First-principles data

Formula, Space group, Functional, Result
Cs(UO2)2(C2O4)2(OH)·H2O, P21/m, r²SCAN+U, hole effective mass along [10−1] 1.4 m₀; mh* along b 10 m₀
SnAu4Ge, P-1, DFT (r2SCAN), electronic density of states N(EF) with SO coupling 0.31 per eV per atom
CoTaLa, P4/nmm, DFT (r2SCAN), electronic density of states N(EF) with SO coupling 0.81 per eV per atom; E_coh (SOC) 5.37 eV per atom
Al2SbAs, P-4m2, r²SCAN+rVV10, unsigned quadrupole coupling constant (QCC) of Sb 52.6 MHz; position of the highest-frequency peak in the antimony NQR spectrum 15.8 MHz; main component Vzz of the EFG tensor at As -2.72 ×10²¹ V/m²; As-site field-gradient asymmetry parameter 0.00; unsigned quadrupole coupling constant (QCC) of As 20.5 MHz; position of the highest-frequency peak in the arsenic NQR spectrum 10.2 MHz
AuSiF6, P-1, DFT (r2SCAN), average Bader volume of Au 19.1 Å³; average Bader volume of Si 2.3 Å³; average Bader volume of F 13.2 Å³
Ga2Ag2Y, P4/nmm, DFT (r2SCAN), unscreened free-carrier plasma energy ħω_p 5.65 eV; lowest of the three principal unscreened plasma energies 5.12 eV; lowest bulk plasmon energy 11.82 eV; −Re(ε)/Im(ε) at a wavelength of 633 nm 0.64; solar absorptance at zero transmittance 34 %; T_vis of a 10 nm film 36 %
FeV3, Pm-3n, DFT (r2SCAN), per-atom electron population of the occupied V(3d) states 4.0; barycentre of the filled part of the V 3d band referenced to the Fermi energy -1.70 eV; per-atom electron population of the occupied Fe(3d) states 6.8; barycentre of the filled part of the Fe 3d band referenced to the Fermi energy -2.21 eV
La2AsS, P4/mmm, r²SCAN+rVV10, imaginary part of the interband dielectric function at 3 eV 5.0; imaginary part of the interband dielectric function at 5 eV 6.1